DFT results

Within DFT (PBE), CuAlCr4S8 (F-43m, No. 216) (-0.75% isotropic strain within the (001) plane) is found to have a net magnetic moment μ of 0.86 μB/atom.
Ti5V3Si8 (Cmmm) (+3% uniaxial strain along [001]) was studied in DFT (LDA), where its electronic DOS in a window of about ±0.4 eV centered on the Fermi energy equals 0.764 states/eV per atom.
PdCuAuSn (Pmm2, No. 25) ((100)-plane biaxial strain: -3.6%, cell clamped out of plane) was studied in DFT (PBE), where its electronic DOS in a window of about ±0.2 eV centered on the Fermi energy equals 0.334 states/eV per atom, its ΔE vs. the undeformed cell equals 39.53 meV/atom and its average in-plane normal stress (+ tensile, − compressive) equals -11.75 GPa.
In3GaSb4 (R3m) (+2.25% uniaxial strain along [0001]) was studied in DFT (PBE), where its ΔE vs. the undeformed cell equals 3.388 meV/atom and its longitudinal stress in uniaxial tension (+) or compression (−) equals 1.419 GPa.
Within DFT (PBE), cadmium telluride (P63/mmc, No. 194) is found to have an average electron speed at the Fermi level of 4.543 10⁵ m/s, a GH of 7.47 GPa, a Young's modulus (Voigt–Reuss–Hill average) of 21.25 GPa, an energy difference ΔE with respect to the wurtzite phase of 199.1 meV/atom, a νH of 0.423 and a longitudinal wave velocity of the polycrystalline aggregate of 2.861 km s⁻¹. In experiments on CdTe (F-43m), the shear modulus is 14.2 GPa and the Poisson's ratio is 0.4. In experiments on CdTe (zincblende, F-43m), the Young's modulus is 37 GPa and the longitudinal speed of sound is 3.4 km/s (300 K).
Within DFT (PBEsol), TaNb4VN6 (P4/mmm) is found to have an electronic DOS in a window of about ±0.4 eV centered on the Fermi energy of 0.518 states/eV per atom, a DOS spin polarization near EF of 5.86 % and a maximum local spin moment of 0.751 Bohr magnetons.
ordered Zn0.5Cd0.5Sn2O3 (Cm, No. 8) (+0.75% isotropic strain within the (010) plane) was studied in DFT (PBE), where its volume per atom equals 18.2 Å^3/atom.
Within DFT (r2SCAN), ordered CdS0.5Te0.5 (P3m1, No. 156) is found to have a volume per atom of 30.2 Å^3/atom.
ordered Ta0.5Nb0.5C (P4/mmm, No. 123) was studied in TPSS, where its volume per atom equals 11.2 Å^3/atom.
Within DFT (PBE), HfZrC2 (P4/mmm) is found to have a volume per atom of 12.8 Å^3/atom.
fluorite-type cobalt disilicide was studied in DFT (r2SCAN) (remark: without LO-TO splitting), where its ω_max(Γ) equals 348 cm-1.
Ba2LiAlO4 (P4/mmm, No. 123) was studied in DFT (PBEsol), where its electron band mass equals 0.41 mₑ.